Calculated properties

When a free-standing (100) film of 6 cation layers cut from θ (C2/m) Al2O3 (indexed on a 11.8 × 2.9 × 5.6 Å cell, 2×1 cell, with 2 HCl taken up on each face per 33 Å² cell) is calculated with r2SCAN+rVV10 (remark: not checked against measurements), the change from the bulk in the spacing between cation layers 1 and 2 (counted from the surface, mean of both faces) is 0.4 %, the change from the bulk in the spacing between cation layers 2 and 3 (counted from the surface, mean of both faces) is 0.0 % and the change from the bulk in the spacing between cation layers 3 and 4 (counted from the surface, mean of both faces) is 0.0 %.

We ran r2SCAN+rVV10 on a free-standing (111) film of 5 cation layers cut from monoclinic (P21/c) ZrO2 (with 1 HF taken up on each face per 49 Å² cell) (remark: not checked against measurements) and found that its change from the bulk in the spacing between cation layers 1 and 2 (counted from the surface, mean of both faces) is 0.2 % and its change from the bulk in the spacing between cation layers 2 and 3 (counted from the surface, mean of both faces) is 0.4 %.

We ran r2SCAN+rVV10 on a free-standing HfO₂ slab (parent phase: polar orthorhombic Pca21, orientation: (011), cation layers: 8) (polar axis c, with 4 H2O taken up on each face and 1 × (H⁺ taken off on the positive face and H⁺ added on the negative face) per 37 Å² cell) (remark: not checked against measurements) and found that its change from the bulk in the spacing between cation layers 1 and 2 (counted from the polarization's positive face) is -6.9 %, its change from the bulk in the spacing between cation layers 2 and 3 (counted from the polarization's positive face) is 3.3 %, its change from the bulk in the spacing between cation layers 3 and 4 (counted from the polarization's positive face) is -1.1 %, its change from the bulk in the spacing between cation layers 4 and 5 (counted from the polarization's positive face) is 0.5 %, its change from the bulk in the spacing between cation layers 5 and 6 (counted from the polarization's positive face) is -0.2 % and its change from the bulk in the spacing between cation layers 6 and 7 (counted from the polarization's positive face) is 0.7 %.

We ran r2SCAN+rVV10 on a substrate-free film of 3 cation layers cut parallel to (10-10) from a wurtzite-type ZnO crystal (P63mc) (bare) (remark: this method missed its lab check) and found that its change from the bulk in the spacing between cation layers 1 and 2 (counted from the surface, mean of both faces) is -4.0 %.

We ran r2SCAN+rVV10 on a free-standing Hf₀.₅Zr₀.₅O₂ slab (parent phase: polar orthorhombic Pca21, orientation: (100), cation layers: 7) (polar axis c, Hf and Zr in alternate planes, bare) (remark: this method missed its lab check) and found that its change from the bulk in the spacing between cation layers 1 and 2 (counted from the polarization's positive face) is 1.1 %, its change from the bulk in the spacing between cation layers 2 and 3 (counted from the polarization's positive face) is 0.8 %, its change from the bulk in the spacing between cation layers 3 and 4 (counted from the polarization's positive face) is 0.5 %, its change from the bulk in the spacing between cation layers 4 and 5 (counted from the polarization's positive face) is 0.5 %, its change from the bulk in the spacing between cation layers 5 and 6 (counted from the polarization's positive face) is 0.9 % and its change from the bulk in the spacing between cation layers 6 and 7 (counted from the polarization's positive face) is 1.6 %.

When a free-standing (-201) nanosheet of β-Ga₂O₃ (C2/m) containing 6 layers of cations (indexed on a 12.2 × 3.0 × 5.8 Å cell, at +2% biaxial strain, bare) is calculated with r2SCAN+rVV10 (remark: this method missed its lab check), the change from the bulk in the spacing between cation layers 1 and 2 (counted from the surface, mean of both faces) is -24.9 %, the change from the bulk in the spacing between cation layers 2 and 3 (counted from the surface, mean of both faces) is 4.9 % and the change from the bulk in the spacing between cation layers 3 and 4 (counted from the surface, mean of both faces) is 2.0 %.

When a free-standing (112) film of 6 cation layers cut from anatase (I41/amd) TiO2 (at -2% biaxial strain, bare) is calculated with r2SCAN+rVV10 (remark: this method missed its lab check), the change from the bulk in the spacing between cation layers 1 and 2 (counted from the surface, mean of both faces) is -2.0 %, the change from the bulk in the spacing between cation layers 2 and 3 (counted from the surface, mean of both faces) is -0.4 % and the change from the bulk in the spacing between cation layers 3 and 4 (counted from the surface, mean of both faces) is -0.6 %.

We ran r2SCAN+rVV10 on a free-standing rutile (P42/mnm) SnO₂(101) slab with 6 cation layers (with 1 HF taken up on each face per 27 Å² cell) (remark: not checked against measurements) and found that its change from the bulk in the spacing between cation layers 1 and 2 (counted from the surface, mean of both faces) is -0.9 %, its change from the bulk in the spacing between cation layers 2 and 3 (counted from the surface, mean of both faces) is 0.2 % and its change from the bulk in the spacing between cation layers 3 and 4 (counted from the surface, mean of both faces) is -0.2 %.